MACE-MPA-0 (machine-learned potential) gives Mg4Ag4Bi3Sb (space group I4mm) a ΔH_mix relative to MgAgBi (P4/nmm) and MgAgSb (P4/nmm) of 5.190 meV per atom.